Simulation summary

A surface Mo atom (bonded to 10 Mo, and to Cl of the adsorbate; level with the adsorbate-free surface's top heavy atom; one of 4 alike) beside reacted SiCl2 (split into Si (on Mo) and 2 × Cl (on Mo)) on pristine Mo(110) (adsorbate coverage of 0.89 per nm²) was studied in r2SCAN on r2SCAN+rVV10 geometries (remark: other products may be lower), where its Bader charge of Mo (ground state) equals 0.14 e, its Bader charge of Mo (with the core hole, counting its charge) equals -0.29 e and its range of the initial-state Mo 3d5/2 shifts over the like atoms (highest less lowest) equals 0.08 eV.